First-principles data

[PBEsol on HSE06 geometries] tetragonal germanium dioxide, substitutional Ni impurity at the Ge site (Ni(Ge)), charge -2, spin 1, about D2h symmetry, nucleus: Ge with 6 O at 1.80 to 1.93 Å, 3.43 Å from the atom with the most spin, mean of 4 alike: ⁷³Ge quadrupolar coupling constant = 30.5 MHz, N↑ − N↓ in the atom's Voronoi cell = 0.004 electrons